Relaxed structures from a DFT study of an In vacancy near the interface of pseudomorphic In0.5Ga0.5As on InP(001)

They can include metastable forms and reference structures, such as a clean host or a free molecule. Learned potentials proposed many of the starting structures, and made any amorphous part.

A periodic cell (As56Ga24In71P40, charge +1), relaxed in r2SCAN:
191
Lattice="11.8138 0 0 0 11.8138 0 0 0 35.5036" pbc="T T T"
As 4.365 1.577 0.774
As 10.272 1.577 0.772
As 1.521 4.345 0.776
As 7.432 4.343 0.772
As 4.364 7.485 0.772
As 10.272 7.483 0.774
As 1.524 10.251 0.772
As 7.43 10.252 0.772
In 5.888 0 2.214
In 11.798 0.003 2.21
Ga 2.936 2.957 2.248
Ga 8.844 2.956 2.247
In 5.89 5.908 2.208
In 11.793 5.908 2.219
Ga 2.937 8.864 2.248
Ga 8.843 8.864 2.246
As 1.576 1.466 3.703
As 7.484 1.466 3.701
As 4.28 4.457 3.699
As 10.181 4.452 3.71
As 1.578 7.374 3.702
As 7.481 7.373 3.699
As 4.279 10.361 3.707
As 10.188 10.364 3.698
In 5.874 2.957 5.147
In 11.785 8.87 5.149
Ga 2.918 0.004 5.183
Ga 8.831 0.004 5.175
In 11.783 2.956 5.158
Ga 2.923 5.911 5.178
Ga 8.817 5.909 5.182
In 5.872 8.857 5.155
As 4.277 1.494 6.639
As 10.183 1.483 6.644
As 1.556 4.439 6.642
As 4.272 7.392 6.649
As 10.189 7.389 6.626
As 1.546 10.346 6.649
As 7.459 10.342 6.634
As 7.432 4.445 6.651
In 5.858 0.002 8.097
In 11.767 0.008 8.125
Ga 2.909 2.96 8.105
Ga 8.81 2.967 8.083
In 5.823 5.9 8.144
In 11.78 5.925 8.106
Ga 2.902 8.863 8.107
Ga 8.815 8.851 8.076
As 1.547 1.504 9.59
As 7.438 1.504 9.563
As 4.191 4.45 9.641
As 10.184 4.428 9.554
As 1.542 7.399 9.605
As 7.453 7.39 9.564
As 4.259 10.345 9.572
As 10.184 10.294 9.566
Ga 8.792 11.781 10.948
Ga 2.907 0.015 11.03
In 5.815 2.953 11.042
Ga 8.864 5.94 10.991
In 5.846 8.855 11.025
In 11.812 3.032 11.057
In 11.772 8.852 11.1
Ga 2.791 5.906 11.152
As 10.24 1.403 12.408
As 4.211 1.501 12.545
As 7.459 4.484 12.475
As 10.188 7.337 12.541
As 4.271 7.367 12.511
As 1.558 10.38 12.532
As 7.422 10.39 12.459
As 1.319 4.545 12.738
Ga 8.559 2.647 13.583
Ga 8.793 8.886 13.846
Ga 2.898 8.836 13.946
In 5.83 0.001 13.976
In 11.776 0.007 14.04
Ga 2.834 3.027 13.962
In 5.874 5.935 14.018
In 11.301 5.829 14.477
As 7.507 1.492 15.417
As 4.3 4.384 15.417
As 1.522 7.355 15.39
As 7.526 7.445 15.38
As 10.22 10.242 15.398
As 4.276 10.293 15.43
As 1.56 1.527 15.543
Ga 9.226 6.006 16.522
Ga 8.965 0.001 16.785
As 11.808 2.996 16.789
Ga 2.914 5.886 16.789
Ga 3.015 0.006 16.913
In 5.984 3.038 16.923
In 0.089 8.889 16.943
In 5.935 8.867 16.913
As 7.703 4.625 18.11
As 10.475 1.435 18.238
As 4.473 1.398 18.316
As 1.506 4.36 18.251
As 4.384 7.227 18.292
As 10.333 7.316 18.313
As 7.524 10.469 18.303
As 1.631 10.434 18.369
In 8.948 3.009 19.782
In 6.059 5.887 19.809
In 5.983 0 19.938
In 3.024 2.908 19.887
In 0.018 5.862 19.879
In 3.034 8.818 19.896
In 8.912 8.876 19.876
In 0.102 0.009 19.951
P 7.486 1.529 21.31
P 4.538 4.42 21.291
P 1.517 7.351 21.332
P 7.43 7.401 21.344
P 1.538 1.506 21.409
P 10.389 4.399 21.372
P 4.501 10.309 21.369
P 10.404 10.333 21.357
In 8.92 0.018 22.827
In 5.977 2.955 22.829
In 3.036 5.89 22.802
In 8.905 5.908 22.83
In 0.056 8.838 22.844
In 0.048 2.962 22.892
In 5.964 8.848 22.871
In 3.018 11.798 22.854
P 4.496 1.479 24.304
P 10.38 1.474 24.333
P 1.551 4.446 24.313
P 7.43 4.438 24.313
P 4.471 7.37 24.314
P 10.379 7.379 24.312
P 1.525 10.326 24.312
P 7.443 10.352 24.306
In 5.955 0 25.802
In 3.007 2.949 25.8
In 8.896 2.957 25.81
In 0.051 5.91 25.798
In 5.947 5.902 25.807
In 2.995 8.851 25.806
In 8.905 8.864 25.801
In 0.044 11.802 25.806
P 1.518 1.475 27.269
P 7.418 1.48 27.282
P 4.468 4.431 27.282
P 10.379 4.438 27.272
P 1.511 7.385 27.283
P 7.419 7.388 27.272
P 4.469 10.34 27.271
P 10.374 10.338 27.282
In 8.89 0 28.768
In 0.032 2.95 28.756
In 5.936 2.951 28.768
In 2.982 5.903 28.768
In 8.891 5.909 28.761
In 0.029 8.858 28.768
In 5.936 8.859 28.761
In 2.985 11.811 28.763
P 4.446 1.487 30.242
P 10.357 1.49 30.238
P 1.503 4.423 30.239
P 7.414 4.428 30.238
P 4.448 7.396 30.239
P 10.353 7.395 30.242
P 1.506 10.334 30.24
P 7.411 10.332 30.24
In 0.017 0 31.705
In 2.968 2.953 31.746
In 8.878 2.955 31.743
In 0.015 5.905 31.704
In 5.923 5.907 31.704
In 2.97 8.86 31.745
In 8.875 8.861 31.746
In 5.923 11.812 31.705
P 1.478 1.459 33.207
P 7.386 1.459 33.203
P 4.444 4.458 33.206
P 10.351 4.458 33.206
P 1.478 7.364 33.204
P 7.385 7.365 33.206
P 4.444 10.365 33.206
P 10.352 10.365 33.206
In 2.955 0.001 34.716
In 8.861 0.002 34.714
In 0.001 2.955 34.664
In 5.908 2.953 34.663
In 2.953 5.908 34.716
In 8.862 5.908 34.715
In 0.001 8.859 34.663
In 5.907 8.861 34.663

A periodic cell (As56Ga24In71P40, net moment 1 μB), relaxed in r2SCAN:
191
Lattice="11.8138 0 0 0 11.8138 0 0 0 35.5036" pbc="T T T"
As 4.369 1.571 0.77
As 10.277 1.569 0.769
As 1.529 4.337 0.768
As 7.437 4.337 0.769
As 4.371 7.478 0.769
As 10.278 7.476 0.769
As 1.529 10.245 0.768
As 7.436 10.243 0.769
Ga 2.946 2.953 2.245
Ga 8.855 2.951 2.244
In 5.902 5.905 2.209
In 11.808 5.903 2.21
Ga 2.948 8.861 2.244
Ga 8.854 8.858 2.244
In 5.899 11.811 2.209
In 11.807 11.812 2.21
As 1.591 1.461 3.698
As 7.501 1.456 3.694
As 4.297 4.448 3.695
As 10.206 4.443 3.698
As 1.595 7.366 3.693
As 7.502 7.364 3.698
As 4.297 10.354 3.699
As 10.203 10.352 3.696
In 5.896 2.949 5.145
In 11.804 8.855 5.146
Ga 2.941 0 5.176
In 11.802 2.949 5.16
Ga 2.945 5.908 5.175
Ga 8.852 5.901 5.176
In 5.897 8.857 5.153
Ga 8.848 11.808 5.176
As 4.305 1.479 6.631
As 10.206 1.469 6.64
As 1.58 4.434 6.635
As 7.482 4.423 6.631
As 4.307 7.383 6.639
As 10.217 7.378 6.631
As 1.575 10.334 6.631
As 7.483 10.333 6.638
Ga 8.835 2.943 8.097
Ga 2.945 2.959 8.094
In 5.896 5.899 8.111
In 11.805 5.908 8.117
Ga 8.849 8.848 8.09
Ga 2.938 8.862 8.095
In 5.887 11.811 8.109
In 11.794 11.8 8.112
As 1.576 1.488 9.554
As 7.465 1.482 9.584
As 4.306 4.421 9.584
As 10.2 4.414 9.562
As 1.584 7.399 9.582
As 7.492 7.381 9.571
As 4.291 10.332 9.575
As 10.204 10.305 9.576
Ga 2.924 0.013 11.019
In 11.793 2.945 11.037
Ga 2.954 5.92 11.033
Ga 8.845 5.888 11.027
In 5.89 8.851 11.04
Ga 8.824 11.786 11.011
In 5.879 2.95 11.093
In 11.798 8.849 11.081
As 10.195 1.431 12.471
As 4.252 1.462 12.54
As 7.499 4.442 12.539
As 1.568 4.45 12.479
As 10.209 7.324 12.525
As 4.315 7.378 12.525
As 7.471 10.335 12.51
As 1.571 10.382 12.514
Ga 8.841 2.882 13.934
Ga 8.831 8.821 13.941
Ga 2.944 8.892 13.947
Ga 2.893 2.994 13.969
In 0.021 5.887 14.025
In 5.894 5.906 14.037
In 5.866 11.799 13.996
In 11.738 11.791 14.003
As 7.454 1.497 15.434
As 4.26 4.405 15.45
As 1.604 7.431 15.419
As 10.185 10.251 15.438
As 1.431 1.575 15.48
As 10.277 4.263 15.46
As 7.54 7.373 15.475
As 4.258 10.355 15.473
Ga 8.84 11.8 16.807
Ga 2.897 0.083 16.929
In 5.854 2.955 16.946
Ga 2.857 5.877 16.913
Ga 8.942 5.862 16.919
In 11.807 8.818 16.943
In 5.916 8.882 16.937
As 0.039 3.047 16.988
As 10.34 1.445 18.174
As 7.443 4.522 18.334
As 4.361 7.281 18.32
As 1.533 10.423 18.343
As 4.179 1.575 18.424
As 10.489 7.084 18.409
As 7.477 10.457 18.366
In 0.452 5.5 19.822
In 0.035 0.063 19.907
In 5.842 0.086 19.905
In 8.924 2.988 19.862
In 2.59 3.342 19.854
In 5.905 5.924 19.941
In 8.961 8.779 19.854
In 2.976 8.854 19.901
P 7.412 1.514 21.331
P 10.423 4.421 21.341
P 1.49 7.359 21.337
P 10.366 10.341 21.326
P 1.483 1.542 21.378
P 4.42 4.425 21.361
P 7.412 7.411 21.364
P 4.455 10.338 21.369
In 2.964 0.022 22.822
In 5.92 2.967 22.833
In 8.911 5.903 22.801
In 0.024 8.85 22.815
In 8.866 11.81 22.813
In 11.794 2.934 22.893
In 2.995 5.944 22.852
In 5.937 8.877 22.86
P 4.447 1.484 24.311
P 10.321 1.452 24.341
P 1.495 4.444 24.314
P 7.412 4.445 24.299
P 4.462 7.405 24.341
P 10.356 7.389 24.305
P 1.492 10.34 24.3
P 7.407 10.355 24.327
In 5.916 0.011 25.801
In 2.965 2.966 25.793
In 8.858 2.958 25.803
In 0.019 5.912 25.793
In 5.936 5.909 25.798
In 2.964 8.876 25.803
In 8.881 8.86 25.797
In 0.012 11.8 25.798
P 1.487 1.477 27.269
P 7.387 1.482 27.288
P 4.448 4.437 27.275
P 10.348 4.438 27.272
P 1.487 7.391 27.279
P 7.401 7.388 27.281
P 4.442 10.349 27.283
P 10.35 10.335 27.286
In 0.008 2.955 28.749
In 2.959 0.007 28.762
In 8.868 0.002 28.761
In 5.91 2.958 28.764
In 2.964 5.91 28.756
In 8.873 5.908 28.762
In 0.01 8.858 28.764
In 5.916 8.863 28.756
P 4.428 1.489 30.244
P 10.34 1.489 30.237
P 1.489 4.424 30.234
P 7.396 4.426 30.241
P 4.432 7.395 30.238
P 10.339 7.392 30.245
P 1.489 10.333 30.241
P 7.395 10.332 30.241
In 0.003 0.001 31.699
In 5.91 0 31.7
In 2.954 2.957 31.741
In 8.865 2.954 31.739
In 0.006 5.904 31.7
In 5.911 5.908 31.7
In 2.958 8.861 31.74
In 8.864 8.86 31.741
P 1.471 1.455 33.203
P 7.379 1.455 33.203
P 4.438 4.456 33.203
P 10.346 4.454 33.203
P 1.473 7.361 33.202
P 7.379 7.361 33.204
P 4.438 10.362 33.204
P 10.345 10.362 33.203
In 2.951 0 34.711
In 5.905 2.952 34.659
In 11.812 2.951 34.66
In 2.953 5.907 34.712
In 8.86 5.905 34.711
In -0.001 8.858 34.659
In 5.906 8.859 34.659
In 8.858 11.812 34.711

A periodic cell (As56Ga24In71P40, charge -1, net moment 2 μB), relaxed in r2SCAN:
191
Lattice="11.8138 0 0 0 11.8138 0 0 0 35.5036" pbc="T T T"
As 4.374 1.57 0.77
As 10.281 1.57 0.77
As 1.532 4.338 0.77
As 7.44 4.338 0.77
As 4.374 7.477 0.769
As 10.281 7.476 0.77
As 1.532 10.246 0.77
As 7.439 10.245 0.769
In 0 0.002 2.217
In 5.907 0 2.216
Ga 2.953 2.954 2.25
Ga 8.861 2.954 2.25
In 0 5.906 2.217
In 5.907 5.908 2.216
Ga 2.954 8.861 2.249
Ga 8.86 8.861 2.249
As 1.601 1.463 3.704
As 7.509 1.46 3.7
As 4.304 4.448 3.7
As 10.212 4.445 3.704
As 1.602 7.368 3.7
As 7.508 7.369 3.702
As 4.305 10.354 3.702
As 10.21 10.355 3.7
Ga 2.953 0.001 5.186
Ga 8.86 0.001 5.187
In 0 2.954 5.171
In 5.906 2.954 5.16
Ga 2.953 5.907 5.187
Ga 8.86 5.908 5.186
In 0 8.861 5.159
In 5.906 8.861 5.166
As 4.318 1.479 6.64
As 10.223 1.472 6.648
As 1.589 4.437 6.648
As 7.494 4.43 6.64
As 4.317 7.383 6.645
As 10.226 7.385 6.64
As 1.587 10.338 6.639
As 7.495 10.34 6.645
In 5.906 0.006 8.13
Ga 2.953 2.953 8.111
Ga 8.858 2.955 8.111
In -0.001 5.916 8.135
In 5.906 5.903 8.13
Ga 2.949 8.863 8.11
Ga 8.863 8.86 8.11
In -0.001 11.807 8.135
As 1.591 1.489 9.579
As 7.5 1.488 9.589
As 4.311 4.421 9.589
As 10.221 4.42 9.58
As 1.592 7.406 9.594
As 7.507 7.389 9.58
As 4.305 10.334 9.58
As 10.22 10.317 9.594
Ga 2.944 0.005 11.051
Ga 8.866 0.002 11.052
In -0.001 2.954 11.077
In 5.905 2.954 11.089
Ga 2.945 5.907 11.052
Ga 8.867 5.904 11.051
In -0.001 8.861 11.111
In 5.906 8.861 11.057
As 4.301 1.458 12.529
As 10.223 1.464 12.525
As 1.589 4.444 12.525
As 7.511 4.451 12.529
As 10.236 7.331 12.55
As 4.315 7.376 12.508
As 7.497 10.347 12.508
As 1.576 10.392 12.55
Ga 2.933 2.953 14.001
Ga 8.879 2.955 14.001
In 5.906 5.912 14.014
Ga 2.938 8.86 13.959
Ga 8.873 8.862 13.959
In 5.906 11.81 14.014
In 0.004 0.072 14.098
In 11.807 5.836 14.098
As 7.506 1.49 15.435
As 4.306 4.418 15.435
As 1.614 7.398 15.442
As 7.518 7.411 15.434
As 4.294 10.311 15.433
As 10.198 10.323 15.442
As 1.549 1.62 15.563
As 10.263 4.287 15.563
Ga 2.938 0.034 16.872
Ga 8.928 0.078 16.927
In 5.906 2.954 16.914
Ga 2.884 5.83 16.927
Ga 8.874 5.873 16.871
In -0.001 8.861 16.908
In 5.906 8.861 16.942
As 10.483 1.627 18.014
As 1.33 4.28 18.015
As 4.372 1.384 18.348
As 7.441 4.523 18.348
As 4.347 7.273 18.324
As 10.284 7.273 18.333
As 1.528 10.448 18.333
As 7.466 10.448 18.324
In 11.742 0.131 19.791
In 8.957 2.878 19.758
In 2.856 3.029 19.758
In 0.071 5.777 19.792
In 5.895 5.909 19.935
In 2.939 8.858 19.877
In 8.873 8.864 19.877
In 5.918 11.812 19.934
P 1.463 1.514 21.325
P 7.415 1.513 21.337
P 4.398 4.394 21.337
P 10.35 4.393 21.325
P 1.449 7.355 21.319
P 10.364 10.366 21.319
P 7.381 7.409 21.375
P 4.433 10.312 21.375
In 2.933 0.017 22.791
In 8.868 0.003 22.805
In 0 2.953 22.832
In 5.907 2.953 22.815
In 2.946 5.904 22.805
In 8.88 5.89 22.791
In 0 8.86 22.798
In 5.907 8.86 22.869
P 4.426 1.472 24.298
P 10.336 1.472 24.315
P 1.477 4.435 24.315
P 7.388 4.435 24.299
P 4.418 7.37 24.318
P 10.336 7.384 24.294
P 1.477 10.337 24.294
P 7.395 10.351 24.318
In 5.903 0.006 25.783
In 2.956 2.954 25.78
In 8.857 2.953 25.78
In -0.001 5.914 25.779
In 5.911 5.901 25.783
In 2.948 8.864 25.782
In 8.866 8.857 25.782
In 0.001 11.806 25.779
P 1.478 1.472 27.267
P 7.38 1.478 27.273
P 4.433 4.428 27.273
P 10.336 4.434 27.267
P 1.474 7.386 27.273
P 7.384 7.382 27.27
P 4.43 10.339 27.27
P 10.34 10.335 27.273
In 2.953 0 28.75
In 8.86 0 28.747
In 0 2.953 28.74
In 2.954 5.907 28.747
In 8.861 5.906 28.75
In 5.907 8.86 28.745
In 5.907 2.953 28.752
In 0 8.86 28.752
P 4.424 1.484 30.237
P 10.332 1.486 30.232
P 1.481 4.421 30.232
P 7.389 4.423 30.237
P 4.425 7.392 30.234
P 10.331 7.391 30.237
P 1.483 10.33 30.237
P 7.388 10.329 30.234
In -0.001 0.001 31.694
In 5.907 -0.001 31.695
In 2.952 2.954 31.734
In 8.861 2.953 31.734
In 0.001 5.906 31.694
In 5.907 5.908 31.695
In 2.954 8.86 31.735
In 8.86 8.861 31.735
P 1.47 1.454 33.201
P 7.378 1.454 33.201
P 4.436 4.453 33.201
P 10.344 4.453 33.201
P 1.47 7.36 33.201
P 7.377 7.361 33.202
P 4.436 10.36 33.202
P 10.343 10.361 33.201
In 2.953 0 34.711
In 8.861 0 34.711
In 0 2.954 34.66
In 5.907 2.954 34.66
In 2.953 5.907 34.711
In 8.861 5.907 34.711
In 0 8.861 34.66
In 5.907 8.861 34.66

A periodic cell (As56Ga24In71P40, charge -3), relaxed in r2SCAN:
191
Lattice="11.8138 0 0 0 11.8138 0 0 0 35.5036" pbc="T T T"
As 4.371 1.561 0.771
As 10.278 1.562 0.772
As 1.528 4.331 0.772
As 7.435 4.332 0.771
As 4.371 7.468 0.771
As 10.277 7.468 0.772
As 1.529 10.238 0.771
As 7.436 10.239 0.771
In 5.904 5.901 2.227
In 11.811 5.9 2.227
In 5.905 11.808 2.227
In 11.812 11.808 2.227
Ga 2.951 2.946 2.256
Ga 8.858 2.949 2.256
Ga 2.951 8.854 2.256
Ga 8.858 8.855 2.256
As 1.602 1.456 3.704
As 7.508 1.457 3.702
As 4.303 4.436 3.702
As 10.209 4.438 3.704
As 1.6 7.362 3.702
As 7.507 7.364 3.702
As 4.304 10.343 3.702
As 10.211 10.345 3.702
In -0.001 2.947 5.179
In 5.906 2.947 5.178
Ga 2.951 5.898 5.195
Ga 8.858 5.902 5.198
In -0.001 8.854 5.177
In 5.906 8.854 5.18
Ga 2.954 11.806 5.197
Ga 8.861 11.81 5.195
As 4.319 1.465 6.644
As 10.227 1.464 6.646
As 1.585 4.429 6.646
As 7.494 4.428 6.644
As 4.317 7.369 6.642
As 10.225 7.375 6.644
As 1.589 10.332 6.644
As 7.496 10.338 6.641
Ga 2.949 2.942 8.123
Ga 8.864 2.951 8.124
Ga 2.95 8.846 8.122
Ga 8.862 8.861 8.122
In 5.901 5.896 8.152
In 11.811 5.903 8.155
In 0.003 11.804 8.155
In 5.912 11.811 8.152
As 1.594 1.483 9.591
As 7.51 1.488 9.587
As 4.301 4.406 9.586
As 10.218 4.411 9.591
As 1.591 7.392 9.595
As 7.502 7.394 9.577
As 4.31 10.313 9.577
As 10.221 10.316 9.595
Ga 8.884 0.016 11.079
In 5.904 2.946 11.096
In 11.812 2.946 11.115
Ga 2.927 5.877 11.078
Ga 8.856 5.911 11.066
In 5.905 8.853 11.088
In 11.812 8.853 11.12
Ga 2.955 11.796 11.067
As 4.314 1.442 12.518
As 7.493 4.452 12.516
As 10.236 7.332 12.544
As 4.305 7.352 12.51
As 1.573 10.375 12.544
As 7.504 10.356 12.51
As 10.226 1.464 12.561
As 1.584 4.43 12.56
Ga 2.89 2.847 14.035
Ga 8.914 3.045 14.033
In 5.891 5.894 14.038
Ga 2.928 8.837 13.966
Ga 8.879 8.869 13.966
In 5.916 11.812 14.038
In 0.083 0.104 14.133
In 11.726 5.789 14.132
As 7.528 1.511 15.434
As 4.277 4.382 15.434
As 1.587 7.37 15.434
As 7.513 7.415 15.427
As 4.292 10.292 15.427
As 10.22 10.337 15.433
As 1.457 1.709 15.658
As 10.347 4.185 15.655
Ga 2.89 0.061 16.765
Ga 8.913 5.831 16.765
Ga 8.956 0.095 16.936
In 5.902 2.946 16.925
Ga 2.848 5.796 16.938
In 5.902 8.852 16.93
In 11.809 8.853 16.919
As 10.513 1.617 18.078
As 1.29 4.275 18.079
As 4.339 1.366 18.328
As 7.463 4.527 18.328
As 4.338 7.254 18.316
As 10.264 7.252 18.32
As 1.538 10.455 18.321
As 7.465 10.452 18.314
In 8.955 2.869 19.75
In 11.717 0.087 19.799
In 2.847 3.023 19.751
In 0.084 5.806 19.799
In 8.864 8.848 19.846
In 2.936 8.858 19.847
In 5.903 0.004 19.903
In 5.898 5.887 19.903
P 1.457 1.491 21.332
P 7.399 1.51 21.342
P 4.402 4.383 21.343
P 10.343 4.402 21.332
P 1.451 7.378 21.344
P 10.348 10.328 21.343
P 7.37 7.398 21.372
P 4.43 10.308 21.372
In 2.929 0.009 22.78
In 5.901 2.946 22.813
In 11.807 2.946 22.808
In 2.945 5.899 22.787
In 8.871 5.883 22.78
In 5.9 8.853 22.849
In 11.807 8.853 22.814
In 8.855 11.808 22.786
P 4.419 1.463 24.31
P 10.327 1.464 24.314
P 1.472 4.428 24.314
P 7.381 4.43 24.31
P 4.414 7.364 24.323
P 10.326 7.37 24.312
P 1.474 10.336 24.311
P 7.386 10.342 24.323
In 2.948 2.948 25.771
In 8.852 2.945 25.771
In 5.903 5.896 25.778
In 11.808 5.9 25.773
In 2.942 8.856 25.777
In 8.857 8.851 25.777
In 5.897 11.81 25.778
In 11.806 11.806 25.773
P 1.47 1.469 27.275
P 7.375 1.471 27.28
P 4.425 4.422 27.28
P 10.33 4.423 27.276
P 1.467 7.376 27.28
P 7.376 7.376 27.279
P 4.424 10.331 27.279
P 10.333 10.33 27.28
In 5.9 2.946 28.747
In 11.807 2.946 28.742
In 2.947 5.9 28.747
In 8.855 5.899 28.747
In 5.9 8.853 28.745
In 11.807 8.853 28.747
In 2.946 11.808 28.747
In 8.854 11.807 28.747
P 4.418 1.477 30.241
P 10.326 1.478 30.24
P 1.475 4.415 30.24
P 7.383 4.416 30.242
P 4.418 7.384 30.241
P 10.325 7.384 30.241
P 1.476 10.323 30.241
P 7.382 10.322 30.241
In 2.947 2.947 31.736
In 8.855 2.946 31.736
In 5.901 5.9 31.697
In 11.808 5.9 31.697
In 2.947 8.853 31.736
In 8.854 8.854 31.736
In 5.901 11.807 31.697
In 11.807 11.807 31.697
P 1.464 1.447 33.205
P 7.372 1.447 33.205
P 4.43 4.446 33.205
P 10.338 4.446 33.205
P 1.465 7.353 33.205
P 7.371 7.354 33.205
P 4.431 10.353 33.205
P 10.337 10.353 33.205
In 5.902 2.947 34.665
In 11.809 2.947 34.666
In 2.948 5.9 34.716
In 8.855 5.901 34.716
In 5.902 8.854 34.666
In 11.809 8.854 34.665
In 2.949 11.807 34.716
In 8.856 11.808 34.716

A periodic cell (As56Ga24In71P40, charge -2, net moment 1 μB), relaxed in r2SCAN:
191
Lattice="11.8138 0 0 0 11.8138 0 0 0 35.5036" pbc="T T T"
As 4.372 1.571 0.767
As 10.279 1.572 0.768
As 1.53 4.34 0.768
As 7.436 4.341 0.767
As 4.372 7.478 0.767
As 10.279 7.478 0.767
As 1.53 10.248 0.767
As 7.437 10.248 0.767
In 5.904 0.003 2.218
In 11.811 0.004 2.218
Ga 2.95 2.956 2.25
Ga 8.857 2.957 2.249
In 5.904 5.91 2.218
In 11.81 5.909 2.218
Ga 2.95 8.863 2.249
Ga 8.857 8.864 2.249
As 1.598 1.466 3.699
As 7.505 1.466 3.696
As 4.301 4.45 3.697
As 10.207 4.449 3.698
As 1.598 7.372 3.696
As 7.505 7.373 3.697
As 4.301 10.356 3.697
As 10.208 10.357 3.697
Ga 2.95 0.004 5.187
Ga 8.857 0.006 5.186
In 5.903 2.958 5.165
In 11.809 2.958 5.168
Ga 2.948 5.911 5.187
Ga 8.855 5.913 5.187
In 5.902 8.865 5.166
In 11.81 8.865 5.164
As 4.314 1.481 6.637
As 10.221 1.479 6.64
As 1.581 4.441 6.639
As 7.49 4.438 6.637
As 4.312 7.386 6.638
As 10.221 7.388 6.637
As 1.583 10.344 6.637
As 7.49 10.348 6.636
In 5.904 0.01 8.135
In 11.809 0.003 8.138
Ga 2.946 2.959 8.11
Ga 8.857 2.963 8.113
In 5.899 5.909 8.134
In 11.807 5.917 8.139
Ga 2.945 8.864 8.111
Ga 8.857 8.871 8.109
As 1.59 1.494 9.579
As 7.499 1.497 9.581
As 4.299 4.425 9.58
As 10.215 4.425 9.582
As 1.587 7.408 9.587
As 7.498 7.403 9.571
As 4.304 10.332 9.575
As 10.213 10.329 9.585
Ga 2.947 0.003 11.055
Ga 8.868 0.019 11.059
In 5.898 2.962 11.081
In 11.812 2.958 11.089
Ga 2.933 5.905 11.059
Ga 8.854 5.921 11.051
In 5.903 8.867 11.071
In 11.807 8.87 11.101
As 4.308 1.458 12.521
As 10.214 1.477 12.531
As 1.578 4.456 12.534
As 7.491 4.463 12.509
As 4.306 7.376 12.509
As 10.23 7.351 12.532
As 1.572 10.388 12.54
As 7.494 10.363 12.508
In 5.914 0.015 14.033
Ga 2.914 2.928 14
Ga 8.904 3.035 14.008
In 5.898 5.912 14.022
Ga 2.925 8.856 13.967
Ga 8.873 8.874 13.959
In 0.023 0.088 14.095
In 11.739 5.822 14.104
As 7.535 1.512 15.429
As 4.295 4.405 15.434
As 1.597 7.377 15.431
As 7.522 7.411 15.43
As 4.286 10.319 15.433
As 10.208 10.334 15.44
As 1.517 1.648 15.575
As 10.344 4.208 15.603
Ga 8.922 5.831 16.807
Ga 2.914 0.053 16.862
Ga 8.959 0.102 16.942
In 5.914 2.95 16.911
Ga 2.859 5.806 16.936
In 0.005 8.857 16.906
In 5.907 8.86 16.934
As 1.304 4.254 18.039
As 10.534 1.628 18.051
As 4.366 1.388 18.348
As 7.469 4.518 18.331
As 4.348 7.26 18.312
As 10.287 7.256 18.319
As 1.528 10.448 18.34
As 7.474 10.451 18.313
In 11.714 0.106 19.814
In 8.972 2.862 19.756
In 2.853 3.041 19.767
In 0.092 5.782 19.795
In 5.909 5.895 19.912
In 8.876 8.85 19.858
In 2.949 8.852 19.864
In 5.92 11.81 19.921
P 1.467 1.498 21.331
P 7.415 1.508 21.341
P 4.414 4.391 21.343
P 10.354 4.396 21.328
P 1.459 7.362 21.331
P 10.359 10.332 21.341
P 7.383 7.4 21.369
P 4.438 10.308 21.373
In 2.938 0.013 22.788
In 0.005 2.948 22.821
In 5.913 2.947 22.816
In 2.956 5.901 22.798
In 8.883 5.885 22.785
In 0.005 8.848 22.811
In 8.867 11.808 22.799
In 5.911 8.854 22.857
P 4.43 1.466 24.305
P 10.338 1.466 24.314
P 1.483 4.431 24.315
P 7.392 4.431 24.305
P 4.424 7.368 24.322
P 10.337 7.373 24.306
P 1.482 10.334 24.303
P 7.395 10.344 24.322
In 5.906 0 25.782
In 8.862 2.948 25.776
In 2.959 2.95 25.776
In 0.004 5.904 25.778
In 5.914 5.898 25.78
In 2.952 8.86 25.78
In 8.868 8.853 25.78
In 0.003 11.805 25.775
P 1.479 1.471 27.27
P 7.383 1.475 27.276
P 4.435 4.426 27.276
P 10.339 4.428 27.272
P 1.476 7.381 27.276
P 7.386 7.379 27.275
P 4.432 10.335 27.275
P 10.342 10.333 27.276
In 0.002 2.95 28.741
In 5.909 2.951 28.748
In 2.956 5.904 28.746
In 8.863 5.903 28.748
In 0.002 8.858 28.749
In 5.909 8.857 28.745
In 2.954 11.812 28.748
In 8.862 11.811 28.746
P 4.425 1.483 30.238
P 10.333 1.484 30.235
P 1.482 4.42 30.234
P 7.39 4.421 30.238
P 4.426 7.39 30.236
P 10.332 7.39 30.238
P 1.483 10.328 30.238
P 7.39 10.328 30.236
In 0 0 31.694
In 2.953 2.953 31.733
In 8.862 2.952 31.733
In 0.001 5.905 31.693
In 5.907 5.906 31.694
In 2.954 8.859 31.734
In 8.861 8.86 31.734
In 5.907 11.812 31.694
P 1.47 1.454 33.2
P 7.377 1.454 33.2
P 4.435 4.454 33.2
P 10.343 4.454 33.2
P 1.47 7.361 33.2
P 7.376 7.361 33.201
P 4.436 10.361 33.201
P 10.342 10.361 33.2
In 2.952 0.001 34.711
In 8.859 0.001 34.712
In -0.001 2.954 34.66
In 5.906 2.954 34.659
In 2.952 5.907 34.711
In 8.86 5.908 34.711
In -0.001 8.861 34.66
In 5.906 8.861 34.66
